Computed values

atomic N adsorbed on AlN(10-10), with one NH2 on each top Al and one H on each top N, surface coverage 1.08 /nm²
functional: r2SCAN+rVV10
remark: at best metastable, as a reacted form is lower in r2SCAN+rVV10
deformation energy of the surface: 0.00 eV
interaction energy between the deformed adsorbate and the deformed surface: -0.19 eV
nonlocal vdW term of the adsorption energy: -0.08 eV
adsorption-induced change in zero-point energy: 0.01 eV
maximum harmonic frequency of the adsorbate: 109 cm-1

CoCp(CO)2 adsorbed on aminated monoclinic HfO2(001), with 3.8 bridging NH2 and 3.8 bridging OH per nm², 0.95 intact molecules per nm²
functional: r2SCAN+rVV10
remark: the surface is metastable, as it has a lower form; at best metastable, as a reacted form is lower in r2SCAN+rVV10
deformation energy of the surface: 0.05 eV
adsorbate contribution to the deformation energy: 0.01 eV
interaction energy between the deformed adsorbate and the deformed surface: -0.80 eV
nonlocal vdW term of the adsorption energy: -0.46 eV

fluorinated wz-ZnO(10-10) (11.9 F/nm²) with adsorbed WCl₅, 0.75 intact molecules per nm²
functional: r2SCAN+rVV10
remark: partly dissociated, with a bond stretched by over 18%; the surface is metastable, as it has a lower form; at best metastable, as a reacted form is lower in r2SCAN+rVV10; a bond of the surface opens
deformation energy of the surface: 4.24 eV
adsorbate contribution to the deformation energy: 2.35 eV
interaction energy between the deformed adsorbate and the deformed surface: -8.85 eV
nonlocal vdW term of the adsorption energy: -0.83 eV
adsorption-induced change in zero-point energy: 0.04 eV
maximum harmonic frequency of the adsorbate: 396 cm-1

CoCp2 adsorbed on bare W(110), 0.88 intact molecules per nm²
functional: r2SCAN+rVV10
remark: partly dissociated, with a bond stretched by over 18%
deformation energy of the surface: 0.57 eV
adsorbate contribution to the deformation energy: 7.88 eV
interaction energy between the deformed adsorbate and the deformed surface: -13.49 eV

XeF₂ on the (111) face of fluorinated bixbyite Y₂O₃ with 3.1 bridging F/nm², 0.52 intact molecules per nm²
functional: r2SCAN+rVV10
remark: at best metastable, as a reacted form is lower in r2SCAN+rVV10
deformation energy of the surface: 0.09 eV
adsorbate contribution to the deformation energy: 0.05 eV
interaction energy between the deformed adsorbate and the deformed surface: -0.92 eV
nonlocal vdW term of the adsorption energy: -0.22 eV
adsorption-induced change in zero-point energy: 0.02 eV
maximum harmonic frequency of the adsorbate: 527 cm-1